Computed values

BEEF-vdW gives a (110) film of IrCu (about 8 Å thick ({110} on the underlying tetragonal axes), with Ni for the outermost Cu) a mean density of states in a window of roughly ±0.2 eV centred on E<sub>F</sub> of 1.480 states/eV per atom, a degree of spin polarisation around E<sub>F</sub> of -8.23 % and a highest spin magnetic moment among all atomic sites of 0.408 μ_B.